DFT results

compound & case & theory & remark & ¹¹⁵In C_Q [MHz] \\
\hline
amorphous form of InGaZnO4 & In atom (bonded to 5 O; 3.89 Å from the defect) at an O vacancy holding one H (charge -1; as H on metal; the missing O was bonded to 3 In; nearest metals In at 1.9 Å, In at 2.0 Å, In at 2.2 Å, Zn at 3.0 Å and In at 3.1 Å) & HSE06 on r2SCAN geometries & such values missed their lab check, which had only other elements; a learned potential made the glass; it may ionize in a larger cell; metals trap two of the electrons, and in HSE06 such forms are almost never as stable as charge +1; the sign means little, as η is near 1 & -259 \\